Simulation summary

According to r2SCAN meta-GGA, hexagonal NbCoGa in P$\bar{6}$2m has a ΔH$_f$ of -0.32 eV/atom. According to r2SCAN meta-GGA, tetragonal Sr$_2$Rh$_4$IrSb$_3$ in P$\bar{4}$m2 has a shear modulus G of 37.3 GPa, an E of 101 GPa, a negative ratio of transverse to axial strain of 0.35, a D$_{calc}$ of 8.99 g/cc, a B of 112 GPa and a universal anisotropy factor A$_U$ of 0.53. According to r2SCAN meta-GGA, monoclinic Au$_6$ZnSb in C2/m has a (ρλ)_max (worst transport axis) of 14.8 ×10⁻¹⁶ Ω m². At the r2SCAN meta-GGA level, cubic Ti$_3$VN in Pm$\bar{3}$m shows an imaginary part of the interband dielectric function at 0.5 eV of 23, an imaginary part of the interband dielectric function at 0.75 eV of 49, an imaginary part of the interband dielectric function at 1 eV of 43, an imaginary part of the interband dielectric function at 1.25 eV of 30, an imaginary part of the interband dielectric function at 1.5 eV of 27 and an imaginary part of the interband dielectric function at 2 eV of 19. According to r2SCAN meta-GGA, LaPt3Ge in Cmcm (remark: metallic, and in good metals electrons carry most of the heat) has a Pugh's ratio B/G of 4.48, a longitudinal speed of sound of 3.85 km s⁻¹, a sound velocity v$_T$ (shear mode) of 1.60 km s⁻¹, a Debye-averaged speed of sound of 1.81 km s⁻¹, a Θ$_D$ of 200 K and a minimum lattice thermal conductivity of 0.54 W/m·K. According to r²SCAN+U, triclinic Li$_6$V$_2$OF$_{11}$ in P1 has a mean atomic volume of 9.8 Å³ per atom. At the r2SCAN meta-GGA level, YMgGe in Pnma shows an average QTAIM charge of Y of 1.47 e, an average QTAIM charge of Mg of 1.43 e and an average QTAIM charge of Ge of -2.91 e. At the r²SCAN+rVV10 level, monoclinic Ba$_3$Te$_2$F$_2$ in C2/m shows a ΔH$_f$ of -2.95 eV/atom. At the r2SCAN meta-GGA level, AgGa5 in P4/mmm shows a color coordinate L* of 96, an a* value of 0.00, a b* coordinate in CIELAB colour space of -1 and a chroma C* of 1. At the r2SCAN meta-GGA level, tetragonal Pd$_5$PtCu$_4$ in P4/mmm shows a bulk modulus of 184 GPa. At the r²SCAN + SOC level, tetragonal Ag$_2$MnSiS$_4$ in I$\bar{4}$2m shows a magnetocrystalline anisotropy K of 0.019 MJ/m³ and a magnetic anisotropy energy (MAE) of 0.020 meV per magnetic atom. According to r2SCAN meta-GGA, orthorhombic Y$_6$Rh$_5$Ga in Immm has a bare intraband plasma frequency ħω_p of 4.36 eV, a minimum unscreened plasma energy over polarizations of 4.05 eV, a lowest-energy plasmon of 11.36 eV, a localized surface plasmon resonance quality factor −ε$_1$/ε$_2$ at 633 nm of 0.56, an absorptance averaged over the solar spectrum in the opaque limit of 40 % and a visible transmittance T$_{vis}$ at a film thickness of 10 nm of 47 %.